First-principles data

Compound; Case; Method; Remark; Result
gaseous AlMe2(vinyl)⁻; doublet, anion of: dimethyl(vinyl)aluminium; ωB97X-D3(BJ); the ion is at best metastable; "Hirshfeld charge q(Al) 0.10 e; stockholder (Hirshfeld) charge on each methyl ligand -0.35 e; Hirshfeld charge of the vinyl ligand -0.41 e; Hirshfeld spin population ρ_spin(Al) 0.73; Hirshfeld spin density on each methyl ligand 0.08; Hirshfeld spin on the vinyl (C2H3) fragment 0.11"
gaseous AlBr3; name: aluminium tribromide; ωB97X-D3(BJ); -; "Hirshfeld charge q(Al) 0.45 e; Hirshfeld charge on each Br atom -0.15 e"
gaseous AlH3(C2H4)⁻; doublet, anion of: (ethylene)trihydridoaluminium; ωB97X-D3(BJ); -; "Hirshfeld charge q(Al) 0.16 e; q_Hirshfeld of each terminal H on the central Al -0.25 e; Hirshfeld partial charge on the coordinated ethylene -0.43 e; Hirshfeld spin population ρ_spin(Al) 0.08; Hirshfeld spin population per terminal H on the central Al 0.02; Hirshfeld spin population on the ethylene ligand 0.90"
gaseous AlMe3(PMe3)⁺; doublet, cation of: trimethyl(trimethylphosphine)aluminium; ωB97X-D3(BJ); -; "Hirshfeld charge q(Al) 0.47 e; least positive Hirshfeld group charge among the methyl ligands -0.13 e; most positive sum of stockholder (Hirshfeld) atomic charges over one methyl ligand 0.24 e; Hirshfeld charge on the trimethylphosphine ligand 0.55 e; Hirshfeld spin population ρ_spin(Al) 0.12; lowest spin population on any one methyl ligand from Hirshfeld analysis 0.04"
gaseous AlMeI2⁻; doublet, anion of: diiodo(methyl)aluminium; ωB97X-D3(BJ); -; "Hirshfeld charge q(Al) 0.07 e; Hirshfeld charge of the methyl ligand -0.31 e; Hirshfeld charge on each I atom -0.38 e; Hirshfeld spin population ρ_spin(Al) 0.71; integrated Hirshfeld spin density on the methyl group 0.10; integrated spin density on each I atom (Hirshfeld partitioning) 0.10"
gaseous Al(OEt)2⁻; singlet, anion of: diethoxoaluminium; ωB97X-D3(BJ); -; "Hirshfeld charge q(Al) -0.11 e; least positive Hirshfeld charge on one ethoxo ligand -0.45 e; most positive Hirshfeld charge on one ethoxo ligand -0.44 e"
gaseous AlH2(NMe2)⁻; doublet, anion of: (dimethylamido)dihydridoaluminium; ωB97X-D3(BJ); the ion is at best metastable; "Hirshfeld charge q(Al) -0.09 e; q_Hirshfeld of each terminal H on the central Al -0.23 e; Hirshfeld charge on the NMe2 ligand -0.44 e; Hirshfeld spin population ρ_spin(Al) 0.79; Hirshfeld spin population per terminal H on the central Al 0.05; Hirshfeld spin population of the NMe2 group 0.12"
gaseous AlH3(NEtMe2); name: (ethyldimethylamine)trihydridoaluminium (DMEAA); ωB97X-D3(BJ); -; "Hirshfeld charge q(Al) 0.25 e; q_Hirshfeld of each terminal H on the central Al -0.20 e; Hirshfeld charge on the ethyldimethylamine ligand 0.34 e"
gaseous AlMe(NH2); name: amido(methyl)aluminium; ωB97X-D3(BJ); -; "Hirshfeld charge q(Al) 0.38 e; Hirshfeld charge of the methyl ligand -0.18 e; Hirshfeld partial charge on the amido ligand -0.19 e; Hirshfeld spin population ρ_spin(Al) 0.81; integrated Hirshfeld spin density on the methyl group 0.13; Hirshfeld spin population of the amido group 0.06"
gaseous Al(SiMe3)Cl2⁺; doublet, cation of: dichloro(trimethylsilyl)aluminium; ωB97X-D3(BJ); -; "Hirshfeld charge q(Al) 0.53 e; Hirshfeld charge on the trimethylsilyl ligand 0.68 e; Hirshfeld charge on each Cl atom -0.10 e; Hirshfeld spin population ρ_spin(Al) 0.25; Hirshfeld spin population on the trimethylsilyl ligand 0.64; integrated spin density on each Cl atom (Hirshfeld partitioning) 0.05"
gaseous AlF3(PMe3)⁻; doublet, in loosely held pieces, anion of: trifluoro(trimethylphosphine)aluminium; ωB97X-D3(BJ); the ion is at best metastable; "Hirshfeld charge q(Al) 0.19 e; algebraically smallest Hirshfeld charge of an individual fluorine atom -0.38 e; most positive Hirshfeld charge on a single F atom -0.36 e; Hirshfeld spin population ρ_spin(Al) 0.85; integrated spin density on each F atom (Hirshfeld partitioning) 0.05"
gaseous AlF3(C2H4); name: (ethylene)trifluoroaluminium; ωB97X-D3(BJ); -; "Hirshfeld charge q(Al) 0.64 e; Hirshfeld charge on each F atom -0.30 e; Hirshfeld partial charge on the coordinated ethylene 0.27 e"